First-principles data

formula, symmetry, method, remark, heat of formation [eV atom⁻¹], expt.
NbZr3C4, Pm-3m, PW91, -, -0.89, -
TaHf2C3, P-3m1, SevenNet-l3i5 (machine-learned potential), -, -0.92, -
ReWBa2O6, Fm-3m, SCAN, doubtful: it includes the strain energy of another functional's geometry, -2.42, -
Ag3W4, Fmm2, RPBE, doubtful: it includes the strain energy of another functional's geometry, 0.43, -
Cr3Si-type trimolybdenum silicide, -, PBEsol, doubtful: it includes the strain energy of another functional's geometry, -0.36, formation enthalpy -116.4 kJ/mol (cubic)
Pd2CuSn, P21/m, PBEsol, -, -0.40, -
In3AsSb2, I-4m2, r²SCAN+D3(BJ), -, -0.24, -
MnNaCl4, Cmmm, PBEsol, -, -1.22, -
Sn3As4, P6_3/m, LDA, -, 0.21, -
Zr3C2, P6_3/mmc, r2SCAN, -, -0.88, -
Hf3LaPbLiO9, P3m1, MACE-MPA-0 (machine-learned potential), -, -3.16, -
strontium nickel tungstate, I4/m, r2SCAN, -, -2.66, -
Sn2CuAg, Pnnm, SCAN, doubtful: it includes the strain energy of another functional's geometry, 0.07, -
NiPdSi2, Pmn2_1, SCAN, doubtful: it includes the strain energy of another functional's geometry, -0.50, -
GeSSe, P3m1, r²SCAN+D3(BJ), -, -0.24, -
WEuC2, Pnma, PBE+U, -, 0.11, -